r2SCAN run on AgSn5Sb4 in Fmmm, Al replacing Sn (Al_Sn) (next to 1 Ag and 5 Sb), 1 in every 15 substituted finished: substitution energy = 0.2 eV
SCAN run on rock-salt MgSe in Fm-3m, Ca substituting for Mg, 1 in 27 (remark: doubtful: it includes the strain energy of another functional's geometry) finished: substitution energy = -1.5 eV
PBEsol run on chalcopyrite CuAlS2 in I-42d, Pt substituting for Cu, 1 in 8 finished: substitution energy = 1.8 eV
r2SCAN run on Sc3In3Ga2N8 in P2/m, Sn replacing Ga (Sn_Ga) (site 2 of 2), 1 in every 4 substituted finished: substitution energy = 1.7 eV
PBEsol run on Ta3Si5C8 in Pm, Ga replacing Si (Ga_Si) (site 4 of 5), 1 in every 10 substituted finished: substitution energy = 0.5 eV
r2SCAN run on Nb2Pt9Al in P4/mmm, Au replacing Pt (Au_Pt) (site 3 of 4), 1 in every 18 substituted finished: substitution energy = 1.5 eV
PBEsol run on Cd2Hg3Zn2Te7 in Cm, Se replacing Te (Se_Te) (site 3 of 7), 1 in every 21 substituted finished: substitution energy = -0.1 eV
r2SCAN+rVV10 run on Pd6NiCu in P4/mmm, Al substituting for Ni, 1 in 4 (remark: doubtful: it includes the strain energy of another functional's geometry) finished: substitution energy = -2.6 eV
HSE06 run on Y5Ru2O12 in C2/m, Rh replacing Ru (Rh_Ru), 1 in every 4 substituted finished: substitution energy = 1.2 eV
SCAN+rVV10 run on Cd8SSe7 in P3m1, In replacing Cd (In_Cd) (site 7 of 8), 1 in every 24 substituted (remark: doubtful: it includes the strain energy of another functional's geometry) finished: substitution energy = 0.9 eV
r2SCAN+SOC run on wurtzite-stannite Cu2CdGeS4 in Pmn21, Ga replacing Ge (Ga_Ge), 1 in every 4 substituted finished: substitution energy = -0.8 eV
PBEsol run on FeCo2Ge2 in Pmma, Rh replacing Co (Rh_Co) (11-fold site), 1 in every 12 substituted (remark: doubtful: it relaxed to a cell whose proportions differ from the given one's by over 8%) finished: substitution energy = 0.0 eV